First-principles data

α-Ga2O3:Sn (R-3c) with Sn_Ga on 6.25% of Ga sites, 2.6×10²¹ cm⁻³, periodically doped with neutral impurities, r2SCAN cell parameters from before doping, excluding SOC
functional: TASK on r2SCAN geometries
remark: not checked against measurements
Fermi energy measured from the bottom of the conduction band for rigid filling of the undoped host bands with as many electrons: 1.726 eV
Fermi-level DOS of the undoped crystal in the rigid-band approximation (RBA) at the same electron density n: 3.1e+21 per eV per cm³

β polymorph of Ga2O3 (C2/m) with 9.5×10²⁰ tantalum atoms per cm³ in place of 2.5% of its gallium atoms, neutral dopants periodically arranged on C_s sites with 6-fold oxygen coordination, undoped lattice constants from r2SCAN, SOC omitted
functional: DFT (r2SCAN)
remark: not checked against measurements
ε_F − ε_c for the undoped host with a jellium background at matched electron concentration: 1.046 eV